Simulation summary

- 4H-SiC (P63mc), F on C's site next to Mg on Si's site, in its lowest form at each charge: hybrid DFT (HSE06) (remark: not checked against measurements) lowest principal value of the elastic dipole (positive if it expands the crystal) (charge +1, Fermi level at the valence band top) 9.8 eV, middle principal value of the elastic dipole (positive if it expands the crystal) (charge +1, Fermi level at the valence band top) 12.7 eV, highest principal value of the elastic dipole (positive if it expands the crystal) (charge +1, Fermi level at the valence band top) 16.8 eV
- hexagonal GaN, complex of phosphorus on the nitrogen site and calcium on the gallium site, most stable configuration of each charge state: DFT (r2SCAN) (remark: the pair may not be bound; not checked against measurements) lowest principal value of the elastic dipole (positive if it expands the crystal) (charge -1, Fermi level at the valence band top) 24.6 eV, middle principal value of the elastic dipole (positive if it expands the crystal) (charge -1, Fermi level at the valence band top) 32.3 eV, highest principal value of the elastic dipole (positive if it expands the crystal) (charge -1, Fermi level at the valence band top) 32.3 eV